Calculated properties

According to HISS, Ni2 Si3 V1 (P-4m2) has an atomic volume of 13 Å3/atom.
According to DFT (r2SCAN), As1 Au1 Be1 (P6_3mc) has an atomic volume of 17 Å3/atom.
At the DFT (PBEsol) level, Ti5MoCN5 (P3m1) shows an atomic volume of 9 Å3/atom.
According to MACE-MPA-0 (machine-learned potential), Cd1 P3 Sb1 Si2 Zn1 (P1) (at 2 GPa) has an atomic volume of 22 Å3/atom.